Q: What does BEEF-vdW give for a neutral Ti vacancy in TiPt5P (P4/mmm) (28-atom cell) (remark: doubtful)?
A: The electronic density of states near the Fermi level (within about 0.4 eV) is 0.358 states/eV per atom.

Q: What does DFT-PBEsol give for the (101) facet of tetragonal CoCu$_{8}$ (I4/mmm, #139) (9.7 Å film)?
A: The electronic density of states near the Fermi level (within about 0.2 eV) is 0.789 states/eV per atom, the spin polarization near E$_{F}$ is -55.09 % and the max. atomic spin moment m$_{s}$ is 1.421 Bohr magnetons.

Q: What does DFT-HSE06 give for the (001) facet of cubic Ca$_{2}$NF (calcium nitride fluoride) (Fd$\bar{3}$m, #227) (12.3 Å film)?
A: The mean distance to the closest neighbouring atom is 2.397 Å, the film thickness t from the outermost nuclear positions is 10.01 Å and the minimum distance between any two atoms is 2.317 Å.

Q: What does DFT-HSE06 give for the (010) facet of triclinic Au$_{3}$GeSb (P$\bar{1}$, #2) (6.2 Å film) (remark: doubtful: it includes the strain energy of another functional's geometry)?
A: The surface energy σ is 0.40 J m-2.

Q: What does r²SCAN-L give for the point defect V$_{\mathrm{Y}}$[0] in tetragonal Y$_{2}$Ir$_{4}$CuP$_{3}$ (P$\bar{4}$m2, #115) (40-atom cell)?
A: The electronic density of states near the Fermi level (within about 0.4 eV) is 0.332 states/eV per atom.

Task: estimate the DFT-r2SCAN result for a film with its surfaces parallel to the (10$\bar{1}$0) planes of Ba$_{7}$Sr$_{4}$Ca (about 12 Å thick (on the ordered crystal's own axes), with Eu for the outermost Ba) (remark: doubtful: the cells may differ in a second way, such as a distortion that only some of them made, so their differences needn't come from the stated change).
Answer: workfunction 2.67 eV

Q: What does PET-OMat-S (machine-learned potential) give for the (10-10) surface of PtAu2 (P-3m1) (12.2 Å film)?
A: The surface energy σ is 1.04 J m-2.

Q: What does MACE-MPA-0 (machine-learned potential) give for monoclinic Rb$_{2}$Li$_{2}$PbO$_{4}$ (C2/m, #12) (remark: without LO-TO splitting)?
A: The highest Γ-point phonon frequency is 535 cm-1.

Task: estimate the PET-OMat-S (machine-learned potential) result for the point defect Al$_{\mathrm{Ge}}$ (site 1 of 3) in tetragonal La$_{2}$Ni$_{3}$MnGe$_{4}$ (P$\bar{4}$m2, #115) (1 in 16).
Answer: substitution energy E$_{sub}$ 0.04 eV

Q: What does DFT (LDA) give for the point defect Sb$_{\mathrm{Se}}$ (next to 3 Zr) in trigonal ZrPtSe$_{2}$Te$_{2}$ (P3m1, #156) (1 in 8) (remark: doubtful: it includes the strain energy of another functional's geometry)?
A: The substitution energy E$_{sub}$ is 1.64 eV.

Q: What does DFT-HSE06 give for Mn substituting for W in WMo5Al2 (P-4m2) (1 in 4)?
A: The substitution energy E$_{sub}$ is 2.41 eV.

Task: estimate the r²SCAN+D3(BJ)-ATM result for the point defect Al$_{\mathrm{Si}}$ in tetragonal HfSn$_{2}$SiO$_{8}$ (I$\bar{4}$m2, #119) (1 in 4).
Answer: substitution energy E$_{sub}$ 2.68 eV